{"formula": "Ba₃Sr₂Al₅Sn", "sg": "No. 187", "xc": "r2SCAN+SOC", "remark": "doubtful", "density of states within about 0.4 eV of the Fermi energy [states/eV per atom]": 0.382}
{"formula": "Nb₃Si₂", "sg": "No. 127", "xc": "vdW-DF3-opt1", "density of states within about 0.4 eV of the Fermi energy [states/eV per atom]": 0.596}
{"formula": "tetragonal BaFe2As2", "sg": "I4/mmm", "case": "La substituting for Ba, 1 in 5", "xc": "SCAN", "density of states within about 0.4 eV of the Fermi energy [states/eV per atom]": 0.750}
{"formula": "Pd8AuZn2", "sg": "Immm", "case": "Al substituting for Zn, 1 in 6", "xc": "GGA-PBEsol", "density of states within about 0.4 eV of the Fermi energy [states/eV per atom]": 0.898}